DFT results

1. BaCF (C2/m), +4.5% shear strain between [100] and [010]: HSE06 computed smallest direct gap 4.718 eV, energy relative to the unstrained cell 2.839 meV/atom, shear stress 0.936 GPa